compound, symmetry, experiment, theory, result
cubic MoAl12, "Im-3, cubic", density 3.28 g/cm³ (pycnometric), r2SCAN+rVV10, density 3.27 g/cm³; energy above competing phases 18 meV/atom; cohesive energy 4.02 eV/atom; states at Fermi level 0.27 per eV per atom
orthorhombic LuScO2I2, "Pmm2, orthorhombic", -, r2SCAN+rVV10, density 5.76 g/cm³; energy above competing phases 54 meV/atom; cohesive energy 5.71 eV/atom
tetragonal V5GeSi2, "I4/mcm, tetragonal", -, PBEsol, density 6.10 g/cm³; energy above competing phases 41 meV/atom; states at Fermi level 0.58 per eV per atom
TlInS2-III, -, -, r2SCAN, density 6.59 g/cm³; energy above competing phases -21 meV/atom; cohesive energy 3.30 eV/atom
rhombohedral VSi15N32, "R-3, rhombohedral", -, r2SCAN, density 4.30 g/cm³; energy above competing phases 415 meV/atom; cohesive energy 5.33 eV/atom
monoclinic Cu6Zn5Ge, "P2/m, monoclinic", -, r2SCAN+rVV10, density 8.65 g/cm³; energy above competing phases 39 meV/atom; cohesive energy 3.16 eV/atom; states at Fermi level 0.24 per eV per atom
CsSrH3, Pm-3m, -, r2SCAN+rVV10, density 3.29 g/cm³
CaSn4Te5, R-3m, -, r2SCAN+rVV10, density 5.95 g/cm³; energy above competing phases 26 meV/atom; cohesive energy 3.42 eV/atom
rhombohedral Bi6VO12, "R-3, rhombohedral", -, r2SCAN+rVV10, density 9.06 g/cm³; energy above competing phases 95 meV/atom; cohesive energy 4.36 eV/atom; states at Fermi level 0.45 per eV per atom
rhombohedral KAg, "R-3m, rhombohedral", -, rev-vdW-DF2, density 3.04 g/cm³; energy above competing phases 41 meV/atom; states at Fermi level 0.34 per eV per atom
cubic CoSi26C27, "F-43m, cubic", -, r2SCAN, density 3.31 g/cm³; energy above competing phases 68 meV/atom; cohesive energy 6.37 eV/atom; states at Fermi level 0.04 per eV per atom
pyrite-type ZnSe2, -, -, r2SCAN, density 5.91 g/cm³; energy above competing phases 135 meV/atom; cohesive energy 2.61 eV/atom
tetragonal Li2BaSnS4, "I-42m, tetragonal", "density 3.52 g/cm³ (tetragonal, calculated from X-ray cell)", r2SCAN, density 3.45 g/cm³; energy above competing phases -38 meV/atom; cohesive energy 3.99 eV/atom
cubic BaSrCaMoO6, "F-43m, cubic", -, r2SCAN+rVV10, density 5.32 g/cm³; energy above competing phases 38 meV/atom; cohesive energy 5.90 eV/atom
C15 ZrMo2, Fd-3m, "density 8605 kg/m³ (C15 Laves, polycrystal, X-ray density)", r2SCAN, density 8.58 g/cm³; energy above competing phases -106 meV/atom; cohesive energy 5.78 eV/atom; states at Fermi level 0.50 per eV per atom
orthorhombic CaTi2SnO6, "Amm2, orthorhombic", -, PBEsol, density 4.63 g/cm³; energy above competing phases 25 meV/atom
orthorhombic Cu2HgSiSe3S, "Pmn21, orthorhombic", -, r2SCAN, density 5.98 g/cm³; energy above competing phases 8 meV/atom; cohesive energy 3.32 eV/atom
Ca8Ge7PO24, P-1, -, r2SCANh, density 5.02 g/cm³; energy above competing phases 176 meV/atom
orthorhombic LaGaO3, "Pnma, orthorhombic", "density 7.208 g/cm³ (perovskite, from unit-cell volume)", r2SCAN, density 7.18 g/cm³; energy above competing phases -15 meV/atom; cohesive energy 6.00 eV/atom
monoclinic Y5SiTe4, "C2/m, monoclinic", -, r2SCAN+rVV10, density 5.77 g/cm³; energy above competing phases 5 meV/atom; cohesive energy 5.17 eV/atom; states at Fermi level 0.39 per eV per atom
triclinic Zr13Zn2, "P-1, triclinic", -, r2SCAN, density 6.61 g/cm³; energy above competing phases 47 meV/atom; cohesive energy 5.17 eV/atom; states at Fermi level 0.84 per eV per atom
tetragonal RbNaPrNbO5, "P4/nmm, tetragonal", -, r2SCAN, density 5.01 g/cm³; energy above competing phases -38 meV/atom
cubic Au2TiAl, "Fm-3m, cubic", -, PBEsol, density 12.01 g/cm³; energy above competing phases 21 meV/atom; states at Fermi level 0.54 per eV per atom
tetragonal LiSrAgSiS4, "I-4, tetragonal", -, r2SCAN, density 3.52 g/cm³; energy above competing phases 0 meV/atom; cohesive energy 4.14 eV/atom